Computed values

r2SCAN gives a (001) film of Ba₄PbAt₄ (about 11 Å thick (on the ordered crystal's own axes), with I for the outermost At) an IP of 3.15 eV.

WC gives Cs2MgZnAg2S4 (C222) a V/N of 25.7 Å³/atom.